DFT results

Q: What does DFT-r2SCAN give for orthorhombic Sc2ZrPd4Si4 (Immm)?
A: The abs(CQ) for Zr is 12.0 MHz, the highest Zr NQR frequency is 3.48 MHz, the Vzz(Pd) is -3.91 ×10²¹ V/m², the ηQ(Pd) is 0.26, the abs(CQ) for Pd is 62.5 MHz and the highest Pd NQR frequency is 18.5 MHz.

Task: estimate the DFT-HSE06 result for TlNiTc2O8 (C2/m).
Answer: theoretical bandgap energy 0.0 eV